Formula & Space group & Case & Method & Result & expt. \\
\hline
γ-VH$_{2}$ & - & under biaxial strain of -1% in the (001) plane & PBE & ρλ perpendicular to the c-axis 7.366 10⁻¹⁶ Ω m²; ρ$_{0}$ × λ (∥ c) 6.798 10⁻¹⁶ Ω m²; ΔE vs. the undeformed cell 1.383 meV per atom; mean biaxial stress (tension positive) -3.282 GPa & - \\
AlB2-type YB2 & P6/mmm & at 6 GPa & BLYP & ρλ perpendicular to the c-axis 10.86 10⁻¹⁶ Ω m²; ρ$_{0}$ × λ (∥ c) 14.68 10⁻¹⁶ Ω m² & - \\
tetragonal YC$_{2}$ & - & at a pressure of 6 GPa & PBEsol & ρλ perpendicular to the c-axis 11.16 10⁻¹⁶ Ω m²; ρ$_{0}$ × λ (∥ c) 7.867 10⁻¹⁶ Ω m² & - \\
Pt & - & under biaxial strain of +1.2% in the (001) plane & r2SCAN & ρλ perpendicular to the c-axis 3.695 10⁻¹⁶ Ω m²; ρ$_{0}$ × λ (∥ c) 3.608 10⁻¹⁶ Ω m²; ΔE vs. the undeformed cell 2.855 meV per atom; mean biaxial stress (tension positive) 2.419 GPa & - \\
rock salt NbC & - & under uniaxial strain of +1.5% in the [001] direction, other dimensions fixed & r2SCAN & ρλ perpendicular to the c-axis 7.196 10⁻¹⁶ Ω m²; ρ$_{0}$ × λ (∥ c) 7.307 10⁻¹⁶ Ω m²; ΔE vs. the undeformed cell 4.884 meV per atom; axial stress under uniaxial loading (tensile positive) 9.153 GPa & - \\
Nb$_{2}$C & P$\bar{3}$m1, trigonal & - & r2SCAN & ρλ perpendicular to the c-axis 26.98 10⁻¹⁶ Ω m²; ρ$_{0}$ × λ (∥ c) 22.90 10⁻¹⁶ Ω m²; polycrystalline Poisson's ratio ν (Hill average) 0.306; polycrystalline longitudinal sound velocity 6.926 km/s; shear sound speed (polycrystalline) 3.661 km/s; Debye temperature derived from elastic moduli 504.1 K & NbC0.5 (alloy, rhombic): Debye temperature 662 K (calorimetric) \\
WSi & P-6m2 & - & PBEsol & ρλ perpendicular to the c-axis 20.72 10⁻¹⁶ Ω m²; ρ$_{0}$ × λ (∥ c) 13.69 10⁻¹⁶ Ω m² & - \\
hexagonal TaB$_{2}$ & - & at a pressure of 4 GPa & r2SCAN & ρλ perpendicular to the c-axis 5.748 10⁻¹⁶ Ω m²; ρ$_{0}$ × λ (∥ c) 5.457 10⁻¹⁶ Ω m² & - \\